According to r²SCAN+rVV10, an I atom (bonded to C, and to Zr of the surface) of intact adsorbed EtI on hydroxylated monoclinic ZrO2(-111), with 4.5 bridging OH per nm² (coverage 0.75 per nm²) has a bond length d(I-C) of 2.17 Å, a d(I–Zr_surf) of 3.24 Å and a z coordinate relative to the highest non-hydrogen atom of the slab without adsorbate of 1.6 Å.